First-principles data

Within r2SCAN+rVV10, PtTe2(0001) (P-3m1) on a PtTe(0001) (R-3m) substrate is found to have a work of separation of 0.642 J/m², a closest atomic contact across the interface of 3.51 Å and a contact potential difference Φ(PtTe2) − Φ(PtTe) of -0.337 eV.
Within r2SCAN+rVV10 with HSE06 band edges, a film of K2O(110) (Fm-3m) on BaTiO3(110) (P4mm), fit 3 is found to have a valence-band offset (K2O minus BaTiO3) of 2.32 eV and a conduction-band offset (K2O minus BaTiO3) of 2.26 eV.
Within HSE06+SOC, Hg0.0625Zn0.3125Mg0.625S/In0.5Al0.5As0.375P0.625, strained to GaAs (110) is found to have a valence-band offset (Hg0.0625Zn0.3125Mg0.625S minus In0.5Al0.5As0.375P0.625) of -1.55 eV, a calculated band gap of Hg0.0625Zn0.3125Mg0.625S of 3.47 eV and a calculated band gap of In0.5Al0.5As0.375P0.625 of 1.82 eV.
Within r2SCAN+rVV10, ZrGe2(001) (Cmcm) on an AgAlTe2(110) (I-42d) substrate, fit 3 is found to have a closest atomic contact across the interface of 2.52 Å and an interface dipole (ID) of -0.455 eV.